DFT results

Task: estimate the HSE06 (relaxed in HSE06) result for H interstitial in amorphous In-Ga-Zn-O (In:Ga:Zn = 2:3:1) (site average) (remark: a learned potential made the glass; not checked against measurements; some of its traps are shallow in r2SCAN, and may ionise in a larger cell).
Answer: total energy of the O–H configuration with two electrons trapped nearby minus that of the hydride, both at charge -1 -0.35 eV

Task: estimate the DD-PBE0 result for interstitial hydrogen in amorphous InGaZnO$_4$ quenched at 3 K/ps (site average) (remark: a learned potential made the glass; not checked against measurements; some of its traps are shallow in r2SCAN, and may ionise in a larger cell).
Answer: total energy of the O–H configuration with two electrons trapped nearby minus that of the hydride, both at charge -1 -0.26 eV

Task: estimate the r2SCAN result for interstitial H in non-crystalline In-Zn oxide of metal ratio In:Zn = 5:1 (site average) (remark: a learned potential made the glass; not checked against measurements; some of its traps are shallow in r2SCAN, and may ionise in a larger cell).
Answer: total energy of the O–H configuration with two electrons trapped nearby minus that of the hydride, both at charge -1 -0.51 eV

Q: What does HISS give for H interstitial in amorphous In-Ga-Zn-O (In:Ga:Zn = 2:2:1) (site average) (remark: a learned potential made the glass; not checked against measurements; some of its traps are shallow in r2SCAN, and may ionise in a larger cell)?
A: The total energy of the O–H configuration with two electrons trapped nearby minus that of the hydride, both at charge -1 is -0.40 eV.